First-principles data

a fit to the RPA's screening (on r²SCAN's bands) run on CdMg2Te3 [Cc] finished: range-separation parameter of the model dielectric function = 1.10 Å⁻¹
a fit to the RPA's screening (on r²SCAN's bands) run on Al3InO6 [R3] finished: range-separation parameter of the model dielectric function = 1.49 Å⁻¹
a fit to the RPA's screening (on r²SCAN's bands) run on CdHgAg4Ge2S8 [P-4] finished: range-separation parameter of the model dielectric function = 1.24 Å⁻¹
a fit to the RPA's screening (on r²SCAN's bands) run on Bi3O4I [P4/mmm] finished: range-separation parameter of the model dielectric function = 1.28 Å⁻¹